## ZrTiMo2Si4 (Pmm2), -2% uniaxial strain along [001]
DFT (PBEsol) results
calculated VBM–CBM gap: 0.00 eV

## BaPbZr2O6 (Pmm2)
DFT (PBEsol) results
remark: doubtful
harmonic mean of the directional hole effective masses: 1.698 mₑ